Simulation summary

monoclinic CrF3K, (010) surface, outermost layer half a layer of K, subsurface F, from the bulk band edges | r2SCAN+U | valence band maximum below the vacuum level: 2.8 eV
monoclinic CaGa4O7 (C2/c), (111) surface, outermost layer O, subsurface Ca, Ga and O, from the bulk band edges | r2SCAN meta-GGA | valence band maximum below the vacuum level: 6.8 eV
monoclinic LaS3Y (P21/m), (001) surface, outermost layer S, subsurface Y, from the bulk band edges | r2SCAN meta-GGA | valence band maximum below the vacuum level: 5.3 eV
NZP-type CdO24P6Zr4, (0001) surface, outermost layer Zr, subsurface 3 O, from the bulk band edges | HSE06 hybrid DFT | valence band maximum below the vacuum level: 8.5 eV
orthorhombic B2Ba4N4O (Cmce), (001) surface, outermost layer Ba, subsurface 2 N, from the bulk band edges | HSE06 hybrid DFT | valence band maximum below the vacuum level: 4.0 eV
tetragonal GeO4Ti (I-4m2), (101) surface, outermost layer O, subsurface Ge, from the bulk band edges | HSE06 hybrid DFT | valence band maximum below the vacuum level: 8.6 eV
monoclinic CuInMg2Se4 (Cm), (001) surface, outermost layer Mg, subsurface Se, from the bulk band edges | r2SCAN+rVV10 | valence band maximum below the vacuum level: 4.3 eV
orthorhombic Ba3GaSb3 (Pnma), (010) surface, outermost layer 2 Ba, subsurface 2 Sb, from the bulk band edges | r2SCAN+rVV10 | valence band maximum below the vacuum level: 3.4 eV
Ba2LaFe3O9 (P-3m1), (01-12) surface, ending in half a plane of O over BaFeO, from the bulk band edges | r2SCAN meta-GGA | valence band maximum below the vacuum level: 5.0 eV
C4H3KN2O4 (C2/c), (010) surface, ending in O over C, from the bulk band edges | HSE06 hybrid DFT | valence band maximum below the vacuum level: 6.7 eV
orthorhombic ordered Ga0.2Al0.8P (Imm2), (010) surface, outermost layer GaP, subsurface AlP, from the bulk band edges | HSE06 hybrid DFT | valence band maximum below the vacuum level: 6.2 eV
Rb2PtC2 (P-3m1), (10-10) surface, ending in Rb over PtC2, from the bulk band edges | HSE06 hybrid DFT (remark: The ionisation energy lies outside the usual range, so it may be wrong) | valence band maximum below the vacuum level: 2.1 eV